Calculated properties

Compound	Symmetry	System	Functional	Result
Ca6S5	C2/m	(0 1 0) slab, t_film = 6.0 Å	PBEsol	E_vac − E_VBM 3.4 eV
Ca2LaTaO6	R-3	point defect Mo_Ta, substitution level 1/7	r2SCAN+D3(BJ)-ATM	substitution energy E_sub 4.2 eV
CaGa2SnO6	R-3	-	r2SCAN	density 5.061 g/cm3; average nearest-neighbor distance 1.992 Å; cell parameter a 5.201 Å; unit-cell edge length c 16.56 Å; average bond length from Ga to its 3 closest atoms 1.934 Å
Mg2Cd2ZnTe5	I-4m2	-	HSE06	computed widest band gap in the vicinity of the Fermi level 2.172 eV; computed occupied-unoccupied gap 2.172 eV
LiBa2CuP2	P-6m2	Cd substituting for Li, 1 in 4	LDA	substitution energy E_sub 0.7 eV
CaPt4Au8	C2/m	neutral Au-on-Pt antisite, 26-atom cell	HSE06	average DOS within approximately ±0.4 eV of the Fermi level 0.297 states/eV per atom
Ca3Cu2Al7	C2/m	(100) surface, 13.5 Å film	r2SCAN	average DOS within approximately ±0.2 eV of the Fermi level 0.426 states/eV per atom
A15 Mo3Al	-	point defect Pb_Al, substitution level 1/8	PBEsol	substitution energy E_sub 2.6 eV